Simulation summary

Q: What does r²SCAN give for O at the Σ3 (111)[1-10] symmetric tilt grain boundary in bcc Mo (interstitial solute, N/A = 1.45 nm⁻²)?
A: The shortest O-Mo distance is 2.12 Å, the Bader charge of the O solute is -1.25 e and the expansion normal to the boundary, relative to the clean one is 0.08 Å.